First-principles data

* YMn2O4 (C2/c), +1% biaxial strain in the (001) plane: PBE (remark: not the ground state) lattice parameter a 8.998 Å, lattice constant b 8.799 Å, lattice constant c 6.352 Å, density 4.703 g/cm^3, avg. NN distance r_NN 2.030 Å, min. Y–1NN distance 2.246 Å
* tetragonal CaMnSe3 (I4/m), (110) in-plane biaxial strain of +0.75%: PBE (remark: not the ground state) lattice parameter a 6.327 Å, lattice constant c 11.32 Å, density 4.867 g/cm^3, out-of-plane strain ε_⊥ for the (110) orientation -0.390 %